Computed values

With PBEsol, we obtain for S2Sc6Zn in P-62m (P-62m atomic arrangement with 0% mixed pairs) a V/N of 18.4 A^3/atom.

With rVV10, we obtain for C2H8BrN in C2/m a ΔEf of -0.35 eV atom⁻¹.

With r²SCAN, we obtain for Co2RhTa in P4/mmm a lattice parameter a of 3.718 angstrom, a lattice constant c of 3.671 angstrom, a crystal density of 13.14 g/cm^3, a mean NN distance of 2.613 angstrom, a shortest Co nearest-neighbour distance of 2.613 angstrom and a longest Co bond length in the first coordination shell of 2.629 angstrom.

With HSE06, we obtain for ordered Ta0.5Nb0.5PtSe3Te in P3m1 a DOS within ~0.4 eV of EF of 0.283 states/eV per atom.

With r²SCAN+SOC, we obtain for W3Si2 in P4/mbm (+2% biaxial strain in the (001) plane) a DOS within ~0.2 eV of EF of 0.499 states/eV per atom, a strain energy per atom of 11.44 meV atom⁻¹ and an average in-plane stress (σxx + σyy)/2 (tensile > 0) of 6.032 GPa.

With r²SCAN+SOC, we obtain for Ag4HfSc3 in P4/mmm a DOS within ~0.4 eV of EF of 0.931 states/eV per atom.

With HSE06, we obtain for ordered Pb3Ge2Se2Te0.5S2.5 in Pm a computed smallest valence-to-conduction band gap at the same k-point of 0.779 eV.

Calculations on BiKSTe in Cm with LDA yield a ΔEf of -0.71 eV atom⁻¹.